DFT results

Formula; Symmetry; Case; Theory; Remark; Result
In3Ge; I4/mmm; -; PET-OMat-S (machine-learned potential); doubtful: it relaxed to a cell whose proportions differ from the given one's by over 8%; lowest ω_opt(Γ) (< 0 if imaginary) 33.91 cm-1
Ni3Rh2; #139; -; r2SCAN meta-GGA; -; lowest ω_opt(Γ) (< 0 if imaginary) 103.0 cm-1
δ-Al3Ni2; -; -; r2SCAN meta-GGA; -; lowest ω_opt(Γ) (< 0 if imaginary) 208.3 cm-1
AlGaSc2N4; #82; -; DFT (PBEsol); -; "lowest ω_opt(Γ) (< 0 if imaginary) 221.3 cm-1; orientationally averaged electronic relative permittivity εr,∞ 6.222; polarization-averaged long-wavelength refractive index 2.494; refractive index difference ne − no -0.023"
AlAu4Hf; #65; -; DFT (PBEsol); -; "lowest ω_opt(Γ) (< 0 if imaginary) 28.64 cm-1; electron-phonon coupling constant λ 0.199; conduction-electron mean free path at room temperature 22.38 nm"
W3Ti2CN4; #156; -; PET-OMat-S (machine-learned potential); -; lowest ω_opt(Γ) (< 0 if imaginary) 74.96 cm-1
Cu2CdGeSeTe3; Cm; +1.5% biaxial strain in the (001) plane; MACE-MPA-0 (machine-learned potential); -; lowest ω_opt(Γ) (< 0 if imaginary) 45.80 cm-1
TlSbTeO6; #149; ε_biax = -2% in the (0001) plane; DFT (PBEsol); -; "lowest ω_opt(Γ) (< 0 if imaginary) 46.21 cm-1; orientationally averaged electronic relative permittivity εr,∞ 3.804; polarization-averaged long-wavelength refractive index 1.950; refractive index difference ne − no -0.051"
wurtzite-kesterite SnZnAg2S4; -; ε_biax = +1.5% in the (001) plane; HSE06 hybrid DFT; -; lowest ω_opt(Γ) (< 0 if imaginary) 38.87 cm-1
Mo2W; #69; lattice parameters set to NbMo2 values; vdW-DF2; -; lowest ω_opt(Γ) (< 0 if imaginary) 112.6 cm-1
Ga3AlPAs3; Amm2; +1.5% biaxial strain in the (001) plane, other dimensions held; DFT (PBEsol); -; lowest ω_opt(Γ) (< 0 if imaginary) 61.89 cm-1
LuScIn2N4; Cmmm; -; MACE-MPA-0 (machine-learned potential); -; lowest ω_opt(Γ) (< 0 if imaginary) 107.2 cm-1
Hg3SeTe2; #119; uniaxial strain ∥ [100]: -2.25%, transverse dimensions constant; r2SCAN meta-GGA; -; lowest ω_opt(Γ) (< 0 if imaginary) 11.45 cm-1
Ag2Zr3Hf; #99; -; r2SCAN meta-GGA; -; lowest ω_opt(Γ) (< 0 if imaginary) 68.60 cm-1
InHBrI; #160; -; rVV10; -; lowest ω_opt(Γ) (< 0 if imaginary) -369.2 cm-1
AuCuCa2O4; #123; -; HSE06 hybrid DFT; -; lowest ω_opt(Γ) (< 0 if imaginary) -114.4 cm-1
Sn2GaMn6Si3; #65; at p = 16 GPa; MACE-MPA-0 (machine-learned potential); doubtful: it relaxed to a cell whose proportions differ from the given one's by over 8%; lowest ω_opt(Γ) (< 0 if imaginary) 111.6 cm-1
TlRb2PO4; #44; lattice parameters set to K2TlPO4 values; DFT (PBEsol); -; "lowest ω_opt(Γ) (< 0 if imaginary) 46.23 cm-1; orientationally averaged electronic relative permittivity εr,∞ 3.415; polarization-averaged long-wavelength refractive index 1.848"
LaLiTe2; #166; -; r2SCAN meta-GGA; -; "lowest ω_opt(Γ) (< 0 if imaginary) 86.84 cm-1; orientationally averaged electronic relative permittivity εr,∞ 7.165; polarization-averaged long-wavelength refractive index 2.677; refractive index difference ne − no -0.181"
Ta2WIr; Fm-3m; -; LDA+SOC; -; lowest ω_opt(Γ) (< 0 if imaginary) 136.9 cm-1
Ni2CuGa; I-4m2; -; PET-OMat-S (machine-learned potential); -; lowest ω_opt(Γ) (< 0 if imaginary) 169.4 cm-1
NbBi2KO6; #12; -; MACE-MPA-0 (machine-learned potential); -; lowest ω_opt(Γ) (< 0 if imaginary) -38.51 cm-1
Pd4Mo; #87; -; r2SCAN meta-GGA; -; lowest ω_opt(Γ) (< 0 if imaginary) 142.9 cm-1
WC-type MoN; #187; [1-100]–[11-20] shear strain: +1.5%; HSE06 hybrid DFT; -; lowest ω_opt(Γ) (< 0 if imaginary) 514.3 cm-1